Calculated properties

Compound	Space group	Case	Functional	Remark	Result
Mg₂TiGeO₆	R3, no. 146	Bi_Mg (site 1 of 2), substituted fraction x = 1/8	vdW-DF-C09	doubtful: the moment doesn't fit the electron count, so bands are partly filled on this k-mesh	net spin moment of the cell 0.823 μB; largest spin moment on one atom 0.173 μB
Ga4SeS3	P3m1	Br substituting for Se, under -2.4% of biaxial strain in the (0001) plane, 1 in 4	r2SCAN+D3(BJ)	-	net spin moment of the cell 1 μB; largest spin moment on one atom 0.064 μB
SnGeSe2	Pmc21	neutral Ge vacancy, 32-atom cell, from the pure elements	rVV10	-	formation energy 1.63 eV
Ba₂BiSb₂	Immm, no. 71	(001) surface, t_film = 15.0 Å	PBE	-	calculated band gap 0.00 eV